| crystal | case | functional | remark | energy barrier to migration with the cell volume changed hydrostatically by -1.5% [eV] | energy barrier to migration with the cell volume changed hydrostatically by +1.5% [eV] | migration energy at -2% biaxial strain in the (001) plane [eV] | migration energy at +2% biaxial strain in the (001) plane [eV] | E_m under [100] uniaxial stress at -1% strain (most favourable orientation) [eV] | E_m under [100] uniaxial stress at +1% strain (most favourable orientation) [eV] |
|---|---|---|---|---|---|---|---|---|---|
| 4H-SiC | diffusion of interstitial germanium, path: the lowest for long-range travel within one plane, charge +2 | r²SCAN | a rival form or path lies close; not checked against measurements | 2.095 | 2.018 | 2.284 | 1.899 | 2.034 | 1.976 |